Computed values

| Compound | Symmetry | Case | Theory | Result |
|---|---|---|---|---|
| Ge2SSe | P4/mmm | - | GGA-PBEsol | lowest optical phonon at the zone centre (negative if imaginary) -110.4 cm⁻¹ |
| HfCo<sub>4</sub>Zn<sub>2</sub>Ge | P4/mmm, #123 | - | MACE-MPA-0 (machine-learned potential) | lowest optical phonon at the zone centre (negative if imaginary) 121.4 cm⁻¹ |
| Ta<sub>3</sub>W<sub>3</sub>Cr<sub>2</sub> | Immm, #71 | - | GGA-PBEsol | lowest optical phonon at the zone centre (negative if imaginary) 94.16 cm⁻¹ |
| CoInSn | F-43m, #216 | - | GGA-PBEsol | lowest optical phonon at the zone centre (negative if imaginary) 148.9 cm⁻¹ |
| Sr2TeI2 | R-3m | - | DFT-LDA | lowest optical phonon at the zone centre (negative if imaginary) 49.81 cm⁻¹ |
| C<sub>16</sub>H<sub>6</sub>N<sub>4</sub>O<sub>4</sub> | P2<sub>1</sub>, #4 | at 4.5 gigapascals | PET-OMAD-S+D3(BJ) (machine-learned potential) | lowest optical phonon at the zone centre (negative if imaginary) 39.31 cm⁻¹ |
| Ca<sub>5</sub>Ga<sub>4</sub>Sn | P4/mmm, #123 | - | MACE-MPA-0 (machine-learned potential) | lowest optical phonon at the zone centre (negative if imaginary) 50.18 cm⁻¹ |
| V<sub>5</sub>Co | Cmmm, #65 | - | PET-OMat-S (machine-learned potential) | lowest optical phonon at the zone centre (negative if imaginary) 144.9 cm⁻¹ |
| TlCoCrO<sub>6</sub> | P312, #149 | - | SevenNet-0 (machine-learned potential) | lowest optical phonon at the zone centre (negative if imaginary) -53.44 cm⁻¹ |
| Rh<sub>7</sub>Zn | Fm-3m, #225 | - | GGA-PBEsol | lowest optical phonon at the zone centre (negative if imaginary) 118.1 cm⁻¹ |
| LuAgSe<sub>2</sub> | P-42<sub>1</sub>m, #113 | - | GGA-PBEsol | lowest optical phonon at the zone centre (negative if imaginary) 43.81 cm⁻¹ |
| Lu6P3As2Bi | C2/m | - | PET-OMat-S (machine-learned potential) | lowest optical phonon at the zone centre (negative if imaginary) 51.35 cm⁻¹ |
| CaSeF<sub>6</sub> | C2/m, #12 | - | PET-MAD-S 1.6 (machine-learned potential) | lowest optical phonon at the zone centre (negative if imaginary) -36.09 cm⁻¹ |
| Sc<sub>2</sub>AsSbO<sub>8</sub> | Cmmm, #65 | - | GGA-PBEsol | lowest optical phonon at the zone centre (negative if imaginary) 112.3 cm⁻¹ |
| HfTa2Si2C5 | R3m | - | PET-OMAD-S (machine-learned potential) | lowest optical phonon at the zone centre (negative if imaginary) 45.32 cm⁻¹ |
| MgBeSi<sub>2</sub>As<sub>4</sub> | I-4, #82 | - | MACE-MPA-0 (machine-learned potential) | lowest optical phonon at the zone centre (negative if imaginary) 92.66 cm⁻¹ |
| C4H5BrN2O | P-1 | at 3 GPa | r²SCAN+D3(BJ) | lowest optical phonon at the zone centre (negative if imaginary) -61.31 cm⁻¹ |
| ordered In<sub>0.4</sub>Al<sub>0.6</sub>As<sub>0.2</sub>Sb<sub>0.8</sub> | Cm, #8 | - | PET-OMat-S+D3(BJ) (machine-learned potential) | lowest optical phonon at the zone centre (negative if imaginary) 36.38 cm⁻¹ |
| PtCoNi<sub>4</sub> | Pmmm, #47 | - | MACE-MPA-0 (machine-learned potential) | lowest optical phonon at the zone centre (negative if imaginary) 84.99 cm⁻¹ |
| BaBiS3 | Pm-3m | - | MACE-MPA-0 (machine-learned potential) | lowest optical phonon at the zone centre (negative if imaginary) -68.14 cm⁻¹ |
| TlLiZnS2 | I-4m2 | - | r2SCAN meta-GGA | lowest optical phonon at the zone centre (negative if imaginary) 14.24 cm⁻¹ |
| LuInAl2O6 | P4/mmm | - | SevenNet-l3i5 (machine-learned potential) | lowest optical phonon at the zone centre (negative if imaginary) -343.1 cm⁻¹ |
| HgZnSTe | R3m | - | GGA-PBEsol | lowest optical phonon at the zone centre (negative if imaginary) 33.19 cm⁻¹ |
| ordered Cs<sub>1.5</sub>K<sub>1.5</sub>P | R-3m, #166 | - | SG4 | lowest optical phonon at the zone centre (negative if imaginary) -64.31 cm⁻¹ |
| AgAl<sub>7</sub> | Fm-3m, #225 | - | EAM (force field) | lowest optical phonon at the zone centre (negative if imaginary) 85.50 cm⁻¹ |
| MnNi<sub>3</sub>Pd | I4mm, #107 | - | MACE-MPA-0 (machine-learned potential) | lowest optical phonon at the zone centre (negative if imaginary) 135.9 cm⁻¹ |
| NbCo<sub>4</sub>Mo | C2/m, #12 | - | MACE-MPA-0 (machine-learned potential) | lowest optical phonon at the zone centre (negative if imaginary) 40.18 cm⁻¹ |
| Ti<sub>2</sub>Ir<sub>2</sub>Co<sub>2</sub>MgGa | P-4m2, #115 | - | PET-OMat-S (machine-learned potential) | lowest optical phonon at the zone centre (negative if imaginary) 103.9 cm⁻¹ |
| ZrTi<sub>2</sub>Pt | Ama2, #40 | - | MACE-MPA-0 (machine-learned potential) | lowest optical phonon at the zone centre (negative if imaginary) 71.97 cm⁻¹ |
| C<sub>10</sub>H<sub>8</sub> | P2<sub>1</sub>/c, #14 | - | rVV10 | lowest optical phonon at the zone centre (negative if imaginary) 59.42 cm⁻¹ |
| CaCu<sub>4</sub>P<sub>2</sub> | R-3m, #166 | - | PET-MAD-S 1.6 (machine-learned potential) | lowest optical phonon at the zone centre (negative if imaginary) 83.52 cm⁻¹ |
| ordered Sc<sub>0.5</sub>Al<sub>0.5</sub>N | C2/m, #12 | - | GGA-PBEsol | lowest optical phonon at the zone centre (negative if imaginary) 212.7 cm⁻¹; mean electronic relative permittivity 8.160; long-wavelength refractive index (mean over directions) 2.857 |